With HSE06 on r²SCAN geometries, we obtain for an In atom (neighbours O at 2.06, 2.11, 2.17, 2.19 and 2.25 Å; nearest metal Zn at 2.99 Å; 4.74 Å from the defect) at an O vacancy (charge +1; the missing O was bonded to 2 In and 1 Ga; nearest metals Ga at 1.8 Å, In at 2.3 Å, In at 2.6 Å, Zn at 2.7 Å and Ga at 3.1 Å) in a-InGaZnO₄ (low density, 4.75 g/cc) (remark: a learned potential made the glass; this form is never the stable one in HSE06) a s-orbital spin population in the atom's PAW sphere of 0.003 electrons, a p-orbital spin population in the atom's PAW sphere of 0.002 electrons and an on-site d spin population (PAW sphere) of 0.000 electrons. Calculations on gaseous Mo(O)Me (name: methyloxomolybdenum) with binary-encounter-Bethe (BEB) theory on Hartree-Fock orbitals with an ωB97M-V threshold (remark: not checked against measurements; Hartree-Fock's electronic state may differ from DFT's) yield an electron-impact TICS at 8 eV of 0.0375 Å², an electron-impact TICS at 10 eV of 0.295 Å², an electron-impact TICS at 12 eV of 0.694 Å², an electron-impact TICS at 15 eV of 1.61 Å², an electron-impact TICS at 20 eV of 3.67 Å² and an electron-impact TICS at 30 eV of 6.39 Å². Calculations on Ni₃Ca₂Ge₂ [Pmma, No. 51] (relaxed using the r2SCAN functional, b the shortest axis and a the longest) with r²SCAN + Boltzmann transport with a constant mean free path (remark: not checked against measurements) yield a transverse ordinary magnetoresistance Δρ/ρ0 (three-axis mean, B × mean free path = 100 T·nm) of 2.4 %, a transverse ordinary magnetoresistance Δρ/ρ0 (three-axis mean, B × mean free path = 1000 T·nm) of 54 %, a longitudinal orbital MR (three-axis average, field × mean free path = 100 T nm) of 1.3 % and a longitudinal orbital MR (three-axis average, field × mean free path = 1000 T nm) of 17 %. Calculations on Si substituting for Ta in amorphous Ta₅₀Si₂₀N₃₀ (sample mean, one value per site) with r2SCAN (remark: a learned potential made the glass) yield a Bader partial charge of silicon of 0.80 e, a Si Bader volume of 12.5 Å³, a magnetic moment per Si atom of 0.0 μ_B and a dNN of Si of 1.82 Å. With ωB97M(2)//PBE0-D3(BJ), we obtain for the gas-phase reaction ReF4 → ReF3 + F a bond dissociation enthalpy at 298 K of 450.2 kJ/mol. With r²SCAN+rVV10, we obtain for a free-standing (010) film of 5 cation layers cut from monoclinic (P21/c) HfO2 (bare) (remark: not checked against measurements; it may have no barrier to the lower form; only metastable; the k-mesh can miss a band edge) an ionisation energy I measured to the upper of the slab's two vacuum levels of 7.81 eV, an ionisation energy I measured to the lower of the slab's two vacuum levels of 7.74 eV, an electron affinity Eea of the termination with the higher vacuum energy of 4.00 eV, an electron affinity relative to the lower of the film's two vacuum levels of 3.92 eV and a calculated energy band gap (counting any surface states) of 3.8 eV. With ωB97M-V//ωB97X-D3(BJ), we obtain for the gas-phase dissociation HfCl3(NMe2)⁻ → HfCl3 + NMe2⁻ (remark: not checked against measurements) a 0 K dissociation energy of 4.35 eV. With PBEsol ΔSCF on r²SCAN+rVV10 geometries, we obtain for a C atom (in a molecule with no bond to the surface; bonded to H and 2 C; one of 5 alike) of intact adsorbed PhSH on Al₂O₃ (amorphous, 7.2 surface OH per nm²) (coverage 0.90 × 10¹⁴ cm⁻²) (remark: not checked against measurements; one small patch, and a learned potential made the glass; the surface is metastable, as it has a lower form) a core-level C 1s binding-energy shift (relative to C bonded to H and 2 C in gaseous PhSH, 1.39 and 1.40 Å from its heavy neighbours) of -0.26 eV. With RPBE//rev-vdW-DF2, we obtain for the reaction of adsorbed ScCp2Cl with adsorbed AlCl₂ to give adsorbed ScCp2 and adsorbed AlCl₃ on the Al/Sc-terminated (111) surface of Al₃Sc (remark: this method puts whole depositions too far uphill) a reaction energy at infinite separation of the adsorbed species of 0.68 eV. Calculations on N on O's site in amorphous In2O3 (charge +1, as N bonded to an O, with O bonded to In at 2.23 Å, In at 2.24 Å, and N bonded to In at 2.10 Å, In at 2.18 Å, In at 2.29 Å) with r2SCAN (remark: a learned potential made the glass) yield a length of the O–N bond of 1.487 Å, a highest harmonic vibrational frequency of the defect atoms (host fixed) of 820 1/cm, a net charge on that O (Bader partitioning) of -0.88 e and a net charge on that N (Bader partitioning) of -0.83 e. With PBE0-D3(BJ)//ωB97X-D3(BJ), we obtain for the gas-phase dissociation HfCl3(NHtBu) → HfCl2(NHtBu) + Cl (remark: not checked against measurements) a bond dissociation energy D_0 of 5.27 eV. Calculations on the band of the C-H stretch of CH3 bonded to N (one mode per cell) at the reacting site after the step O-H* + SiMe3(NMe2) → O-SiMe2(NMe2)* + CH4 on amorphous SiO2 with 4.1 OH per nm² (1.5 nm² cell) with PBEsol (remark: not checked against measurements; one small patch, and a learned potential made the glass; the product may have lower forms) yield an IR intensity per cell with the field normal to the surface of 0.0 km/mol. Calculations on Ge-alloyed polar Pca2₁ Hf₀.₅Zr₀.₅O₂ with Ge on 6.25% of cation sites ((001)-oriented film, ε = +1% (biaxial), one Hf₁₅Zr₁₅Ge₂O₆₄ special quasirandom structure, monodomain, x1 along the long cell axis, x3 along P referenced to fluorite) with LDA (remark: not checked against measurements) yield an elastic stiffness coefficient c44 (Voigt notation) of 83 GPa, an elastic stiffness coefficient c55 (Voigt notation) of 67 GPa and an elastic stiffness coefficient c66 (Voigt notation) of 106 GPa. With PBEsol, we obtain for the Σ7 (111) twist grain boundary in diamond-cubic Ge (remark: not checked against measurements; may depend on the cell's size) a grain boundary energy of 0.446 J/m^2. With optB88-vdW//rev-vdW-DF2, we obtain for Rh(CH₃)(PF₃)₂(a) → Rh(PF₃)₂(a) + CH₃(a) on the rhodium (211) surface (remark: this method puts whole depositions too far uphill) a reaction energy at infinite separation of the adsorbed species of -0.79 eV. Calculations on gaseous ReCl with ωB97M-V//PBE0-D3(BJ) (remark: a ground state's spin is unsure) yield a spin multiplicity 2S+1 of the electronic ground state of 5.